Computed values

| compound | symmetry | case | theory | remark | result |
|---|---|---|---|---|---|
| CaNa<sub>4</sub>CS | P-6m2 | +4.5% shear strain between [11-20] and [0001] | DFT-PBEsol | - | ΔE vs. the undeformed cell 1.186 meV atom⁻¹; shear stress σ<sub>s</sub> 0.369 GPa |
| Cd<sub>5</sub>SeTe<sub>4</sub> | I-4 | +4.5% uniaxial strain along [110], other dimensions held | bond-order (force field) | - | ΔE vs. the undeformed cell 12.27 meV atom⁻¹; uniaxial stress σ (positive in tension) 2.602 GPa |
| Ga<sub>7</sub>InP<sub>8</sub> | P3m1 | +3% biaxial strain in the (0001) plane | PET-OMat-S (machine-learned potential) | - | ΔE vs. the undeformed cell 19.32 meV atom⁻¹; average of the two in-plane principal stresses (tension taken as positive) 4.498 GPa |
| Ruddlesden-Popper barium orthoplumbate | I4/mmm | +3.6% shear strain between [001] and [110] | PET-OMAD-S (machine-learned potential) | - | ΔE vs. the undeformed cell 2.641 meV atom⁻¹; shear stress σ<sub>s</sub> 1.359 GPa |
| SnHfO<sub>4</sub> | Cmmm | +1% biaxial strain in the (001) plane, other dimensions held | DFT-PBE | - | ΔE vs. the undeformed cell 2.846 meV atom⁻¹; average of the two in-plane principal stresses (tension taken as positive) 3.889 GPa |
| gallium monoselenide | - | two-dimensional (2D) nanosheet, +3% uniaxial strain in its plane, at right angles to a shortest lattice vector, other dimensions held | PBE+D3 | - | ΔE vs. the undeformed cell 6.156 meV atom⁻¹; σ<sub>2D</sub> (uniaxial, tensile positive) 2.037 N/m |
| Ru<sub>3</sub>Pt | R-3m | -1.5% uniaxial strain along [1-100] | MACE-MPA-0 (machine-learned potential) | - | ΔE vs. the undeformed cell 4.936 meV atom⁻¹; uniaxial stress σ (positive in tension) -7.343 GPa |
| MoW<sub>2</sub>Ge<sub>3</sub>Si<sub>3</sub> | I4mm | -2% biaxial strain in the (001) plane | PET-MAD-S 1.6 (machine-learned potential) | - | ΔE vs. the undeformed cell 15.10 meV atom⁻¹; average of the two in-plane principal stresses (tension taken as positive) -8.774 GPa |
| Ti2CN | P-3m1 | +2.25% uniaxial strain along [0001], other dimensions held | GFN1-xTB (tight binding) | - | ΔE vs. the undeformed cell 7.455 meV atom⁻¹; uniaxial stress σ (positive in tension) 9.653 GPa |
| MoW<sub>2</sub>Ta | P2/m | +0.75% biaxial strain in the (001) plane | MACE-MPA-0 (machine-learned potential) | - | ΔE vs. the undeformed cell 2.630 meV atom⁻¹; average of the two in-plane principal stresses (tension taken as positive) 3.367 GPa |
| Be3ZnO4 | I-42m | +0.5% biaxial strain in the (001) plane | DFT-PBEsol | - | ΔE vs. the undeformed cell 0.284 meV atom⁻¹; average of the two in-plane principal stresses (tension taken as positive) 1.325 GPa |
| Zn<sub>2</sub>CdMgO<sub>4</sub> | Amm2 | -0.8% uniaxial strain along [010] | PET-OMat-S (machine-learned potential) | - | ΔE vs. the undeformed cell 0.258 meV atom⁻¹; uniaxial stress σ (positive in tension) -0.739 GPa |
| Nb<sub>4</sub>AsP<sub>3</sub> | Pmm2 | -1.5% uniaxial strain along [010] | SevenNet-l3i5 (machine-learned potential) | - | ΔE vs. the undeformed cell 2.352 meV atom⁻¹; uniaxial stress σ (positive in tension) -3.005 GPa |
| Co5Cu | P-6m2 | +3% biaxial strain in the (0001) plane, other dimensions held | SevenNet-0 (machine-learned potential) | - | ΔE vs. the undeformed cell 30.21 meV atom⁻¹; average of the two in-plane principal stresses (tension taken as positive) 13.65 GPa |
| W<sub>2</sub>GaCuO<sub>8</sub> | P2 | +1.5% biaxial strain in the (010) plane, other dimensions held | DFT-PBE | - | ΔE vs. the undeformed cell 4.952 meV atom⁻¹; average of the two in-plane principal stresses (tension taken as positive) 5.054 GPa |
| ZrOs2 | P63/mmc | +2.4% biaxial strain in the (0001) plane | PET-MAD-S 1.6 (machine-learned potential) | - | ΔE vs. the undeformed cell 25.48 meV atom⁻¹; average of the two in-plane principal stresses (tension taken as positive) 9.478 GPa |
| SiO2 | C2221 | +2% uniaxial strain along [001] | DFT-r2SCAN | - | ΔE vs. the undeformed cell 0.518 meV atom⁻¹; uniaxial stress σ (positive in tension) 0.898 GPa |
| NbTaN<sub>2</sub> | Pm | +1% uniaxial strain along [100] | PET-OMat-S (machine-learned potential) | - | ΔE vs. the undeformed cell 1.452 meV atom⁻¹; uniaxial stress σ (positive in tension) 3.885 GPa |
| CaHBO<sub>3</sub> | P2<sub>1</sub>/c | -2% biaxial strain in the (001) plane | MACE-MPA-0 (machine-learned potential) | - | ΔE vs. the undeformed cell 3.388 meV atom⁻¹; average of the two in-plane principal stresses (tension taken as positive) -2.520 GPa |
| Mn2ZrTiO6 | R3 | -1.5% biaxial strain in the (0001) plane | rigid-ion Morse (force field) | - | ΔE vs. the undeformed cell 5.756 meV atom⁻¹; average of the two in-plane principal stresses (tension taken as positive) -5.197 GPa |
| ZnCdO<sub>2</sub> | P3m1 | +4.5% shear strain between [0001] and [1-100] | MACE-MPA-0 (machine-learned potential) | - | ΔE vs. the undeformed cell 1.621 meV atom⁻¹; shear stress σ<sub>s</sub> 0.779 GPa |
| Zn<sub>3</sub>MgO<sub>4</sub> | R3m | +3% uniaxial strain along [1-100] | rigid-ion Morse (force field) | - | ΔE vs. the undeformed cell 3.380 meV atom⁻¹; uniaxial stress σ (positive in tension) 3.240 GPa |
| Sn<sub>2</sub>ZnMgO<sub>6</sub> | R3 | +3.6% biaxial strain in the (0001) plane | PBE+D3 | - | ΔE vs. the undeformed cell 29.76 meV atom⁻¹; average of the two in-plane principal stresses (tension taken as positive) 10.76 GPa |
| Sn<sub>8</sub>AuSb | C222 | +4.5% biaxial strain in the (100) plane, other dimensions held | PET-OMAD-S (machine-learned potential) | - | ΔE vs. the undeformed cell 33.21 meV atom⁻¹; average of the two in-plane principal stresses (tension taken as positive) 3.854 GPa |
| NbTiN<sub>2</sub> | P-6m2 | +3% uniaxial strain along [0001] | PET-OMAD-S (machine-learned potential) | - | ΔE vs. the undeformed cell 12.44 meV atom⁻¹; uniaxial stress σ (positive in tension) 13.62 GPa |
| aluminum trihydride | R-3c | +2% uniaxial strain along [0001], other dimensions held | DFT (LDA) | - | ΔE vs. the undeformed cell 1.190 meV atom⁻¹; uniaxial stress σ (positive in tension) 2.409 GPa |
| TiZrBa<sub>2</sub>O<sub>6</sub> | P4/mmm | -1.5% uniaxial strain along [001] | DFT-PBEsol | - | ΔE vs. the undeformed cell 2.923 meV atom⁻¹; uniaxial stress σ (positive in tension) -4.546 GPa |
| NiCoB | Fmmm | -1.2% biaxial strain in the (100) plane | SevenNet-0 (machine-learned potential) | - | ΔE vs. the undeformed cell 2.749 meV atom⁻¹; average of the two in-plane principal stresses (tension taken as positive) -4.278 GPa |
| γ-Nb4N3 | I4/mmm | +1% biaxial strain in the (001) plane | SevenNet-0 (machine-learned potential) | - | ΔE vs. the undeformed cell 3.120 meV atom⁻¹; average of the two in-plane principal stresses (tension taken as positive) 4.021 GPa |
| GeSn<sub>5</sub>N<sub>8</sub> | Pm | +3% biaxial strain in the (001) plane | DFT-HSE06 | doubtful: it includes the strain energy of another functional's geometry | ΔE vs. the undeformed cell 24.07 meV atom⁻¹ |
| BiLiS<sub>2</sub> | P4/mmm | +2.25% biaxial strain in the (001) plane, other dimensions held | CHGNet 0.3.0 (machine-learned potential) | - | ΔE vs. the undeformed cell 8.198 meV atom⁻¹; average of the two in-plane principal stresses (tension taken as positive) 2.662 GPa |
| NbAl5 | P6322 | +1.6% uniaxial strain along [0001], other dimensions held | AM05 | - | ΔE vs. the undeformed cell 2.272 meV atom⁻¹; uniaxial stress σ (positive in tension) 3.119 GPa |